Benchmark for VI3 (R-3)

Density. Measurements give 5.2 g/cm³ (X-ray density), 5.21 g/cm³ (rhombohedral) and 5.14 g/cm³ (293 K, pycnometer). Calculations give 4.77 g/cm³ with r²SCAN.

Formation energy. Experiment gives -67 kcal/mol, or -0.726 eV/atom (formation enthalpy, BiI3 type, 298 K) and -280.33 kJ/mol, or -0.72636 eV/atom (formation enthalpy, hexagonal, 298 K). Calculations give -0.707 eV/atom with r²SCAN.